Calculated properties

[HSE06 hybrid DFT] zinc-blende SiGe, V(Si) center, an ordered alloy, charge -3, spin 1/2, about C2v symmetry, nucleus: Ge with 4 Si at 2.41 to 2.43 Å, 4.18 Å from the atom with the most spin, mean of 2 alike (remark: rough, as it's sensitive to the k-mesh; the isotropic part lacks core polarization): ⁷³Ge hyperfine principal value A1 (ordered by increasing magnitude) = -9.65 MHz, ⁷³Ge hyperfine principal value A2 (ordered by magnitude) = -9.98 MHz, ⁷³Ge A-tensor eigenvalue of largest magnitude = -15.0 MHz
[HSE06 hybrid DFT] germanium-I, V(Ge) center, at the measured lattice, charge -3, spin 1/2, about C1 symmetry, nucleus: Ge with 4 Ge at 2.46 to 2.51 Å, 5.68 Å from the atom with the most spin (remark: probably depends on the cell's size; sensitive to the k-mesh; the isotropic part lacks core polarization): ⁷³Ge hyperfine principal value A1 (ordered by increasing magnitude) = -4.47 MHz, ⁷³Ge hyperfine principal value A2 (ordered by magnitude) = -4.54 MHz, ⁷³Ge A-tensor eigenvalue of largest magnitude = -7.85 MHz
[HSE06 hybrid DFT] argutite (germanium oxide), (V(Ge)–H(i)) defect complex, charge -2, spin 1/2, about Cs symmetry, nucleus: Ge with 6 O at 1.86 to 1.92 Å, 1.92 Å from the atom with the most spin (remark: the isotropic part lacks core polarization): ⁷³Ge hyperfine principal value A1 (ordered by increasing magnitude) = 10.2 MHz, ⁷³Ge hyperfine principal value A2 (ordered by magnitude) = 10.4 MHz, ⁷³Ge A-tensor eigenvalue of largest magnitude = 11.1 MHz